Calculated properties

crystal  space group  system  theory  remark  formation energy per atom [eV per atom]  experimental value
trigonal ordered SnS0.5Se1.5  P3m1, #156  -  DFT (LDA)  -  -0.39  -
trigonal WTaS3Se  P3m1, #156  -  MACE-MPA-0 (machine-learned potential)  doubtful: it includes the strain energy of another functional's geometry  -0.83  -
ScPtNiSi2  I4mm  -  DFT-PBEsol  -  -0.80  -
Mg2SnSiAs4  I-4  -  rev-vdW-DF2  -  -0.27  -
In5Al2GaSe8  C2  -  optB86b-vdW  doubtful: it includes the strain energy of another functional's geometry  -0.55  -
tetragonal ordered Ge2.5Si0.5N4  I-4, #82  -  DFT-PBEsol  doubtful: it includes the strain energy of another functional's geometry  -0.26  -
orthorhombic niobium zirconium phosphide NbZrP  Pnma, #62  -  LAK  doubtful: it includes the strain energy of another functional's geometry  -0.87  -
orthorhombic Sn2CTe6  C222, #21  -  DFT-PBEsol  -  0.51  -
hexagonal GaBC  P-6m2, #187  -  MACE-MPA-0 (machine-learned potential)  doubtful: it relaxed to a cell whose proportions differ from the given one's by over 8%  0.18  -
monoclinic TaNb3As2P2  Cm, #8  -  TPSS  doubtful: it includes the strain energy of another functional's geometry  -0.82  -
CsCl-type NiMn  -  -  DFT-PBE  -  -0.05  -
BaReO3  P63/mmc  -  DFT-PBE  -  -1.89  -
Sn2CGe  P-4m2  -  DFT-r2SCAN  -  0.61  -
Mg3CuZn2O6  Cm  -  MACE-MPA-0 (machine-learned potential)  -  -1.99  -
tetragonal Sn2Zn3As2O2  I4/mmm, #139  -  DFT-r2SCAN  -  -0.52  -
Bi5AsSe4Te5  P3m1  -  PBE+D3(BJ)  -  -0.24  -
KLaHf2O6  Amm2  started as Amm2  PW91  doubtful: it includes the strain energy of another functional's geometry  -3.29  -
hexagonal Li-Cd-Sn compound LiCdSn  P63/mmc, #194  -  DFT-PBE  -  -0.17  -
hexagonal indium(II) sulfide (InS)  P-6m2, #187  -  DFT (LDA)  doubtful: it includes the strain energy of another functional's geometry  -0.59  InS (Pnnm): formation enthalpy = -133.9 kJ/mol (298 K)
tetragonal ordered Sn0.5Ge0.5O  P4/nmm, #129  -  rVV10  -  -1.32  -
tetragonal strontium hafnium lead oxide Sr2HfPbO6  P4/mmm, #123  -  DFT-PBE  -  -2.49  -
TiNbSi4  Amm2  -  PET-OMAD-S (machine-learned potential)  -  -0.61  -
tetragonal TiHfCN  P4/mmm, #123  -  revPBE  doubtful: it includes the strain energy of another functional's geometry  -1.19  -
trigonal zirconium platinum selenide ZrPt2Se6  P-3m1, #164  -  rev-vdW-DF2  -  -0.71  -